We ran r2SCAN+rVV10 on H2 adsorbed on the clean Ru(0001) surface (coverage 0.99 per nm², intact) (remark: partly dissociated, with a bond stretched by over 18%; at best metastable, as a reacted form is lower in r2SCAN+rVV10) and found that its shortest H-Ru bond length between adsorbate and surface is 1.70 Å and its largest H-H bond length change, adsorbed minus free molecule is 0.202 Å.

We ran RPBE on atomic hydrogen on the bare RuAl(110) surface (coverage 1.00 per nm²) and found that its shortest H-Ru bond length between adsorbate and surface is 1.82 Å.